Calculated properties

| formula | space group | case | functional | remark | γ$_{surf}$ [J/m^2] | lab value |
|---|---|---|---|---|---|---|
| theta-Al2O3 | C2/m | (100) surface, 17.4 Å film | PW91 | - | 0.85 | Al2O3 (phase not stated): mean surface energy = 0.905 J/m² (polycrystal) |
| Mo (molybdenum) | - | (111) facet, d$_{slab}$ = 6.3 Å | r²SCAN | doubtful: it includes the strain energy of another functional's geometry | 3.31 | Mo (bcc, Im-3m): mean surface energy = 2.2 J/m² |
| NiAs-type SnCu(10$\bar{1}$0) surface | - | d$_{slab}$ = 10.7 Å | r²SCAN | - | 0.88 | - |
| AlSb (aluminum antimonide) | No. 63 | (100) facet, d$_{slab}$ = 5.5 Å | PBE+D4+SOC | doubtful: it includes the strain energy of another functional's geometry | 0.56 | - |
| FeB-type hafnium monosilicide(100) surface | No. 62 | d$_{slab}$ = 6.9 Å | PW91 | doubtful: it includes the strain energy of another functional's geometry | 2.35 | - |
| SnGeS$_2$(010) surface | No. 8 | d$_{slab}$ = 7.7 Å | WC | doubtful: it includes the strain energy of another functional's geometry | 0.26 | - |
| Ta$_2$W$_2$CN$_3$(11$\bar{2}$0) surface | No. 156 | d$_{slab}$ = 4.4 Å | GGA-PBEsol | - | 3.25 | - |
| β-zinc pyrovanadate(110) surface | - | d$_{slab}$ = 5.0 Å | LDA+U | doubtful: it includes the strain energy of another functional's geometry | 0.77 | - |
| YPdGe(110) surface | No. 216 | d$_{slab}$ = 4.5 Å | GGA-PBEsol | doubtful: it includes the strain energy of another functional's geometry | 1.19 | - |
| CaGeSi(11$\bar{2}$0) surface | No. 160 | d$_{slab}$ = 5.9 Å | MACE-MPA-0 (machine-learned potential) | - | 0.85 | - |
| GeSiN$_2$O(010) surface | No. 9 | d$_{slab}$ = 11.4 Å | GGA-PBE | - | 1.73 | - |
| Li$_6$AgZn(10$\bar{1}$0) surface | No. 166 | d$_{slab}$ = 6.5 Å | GGA-PBEsol | - | 0.72 | - |
| NbPt$_2$(010) surface | No. 71 | d$_{slab}$ = 4.0 Å | GGA-PBEsol | doubtful: it includes the strain energy of another functional's geometry | 3.17 | - |
| GeSiO4 | P21212 | (010) surface, 7.0 Å film | GGA-PBE | - | 1.20 | - |
| NiCu | P4/nmm | (001) surface, 14.1 Å film | GGA-PBEsol | - | 1.83 | - |
| TaAl(11$\bar{2}$0) surface | No. 187 | d$_{slab}$ = 4.4 Å | PET-OMat-S (machine-learned potential) | - | 1.79 | - |